First-principles data

| compound | symmetry | case | method | remark | result |
|---|---|---|---|---|---|
| alpha-quartz silica | - | Sb incorporated on the Si sublattice, x_Sb = 16.7% | DFT (PBEsol) | - | net μ$_{spin}$ per cell 1 μ_B; maximum spin magnetic moment on a single atom 0.218 μ_B |
| Al4 As1 Ga1 P4(010) surface | Cm, #8 | 7.8 Å slab | PBEsol+D3 | doubtful: it includes the strain energy of another functional's geometry | surface energy 1.07 J/m^2 |
| S4 Sn1 Zr1 | P2$_{1}$, #4 | - | DFT (r2SCAN) | - | theoretical minimum direct band gap 1.224 eV |
| Cr1 Mo2 N4 Ru1 | P-3m1, #164 | O incorporated on the N sublattice (next to 3 Mo and 3 Ru), 1 of 16 replaced | hybrid DFT (HSE06) | - | energy of substitution -5.44 eV |